Computed values

SCAN predicts that ordered InSe$_{0.75}$S$_{0.25}$ (Pm$\bar{3}$m, cubic) has a calculated band gap of 0.00 eV.